First-principles data

1. Rh₃IrZr₄As₄ in P-43m, #215: DFT-PBEsol bulk modulus 166 GPa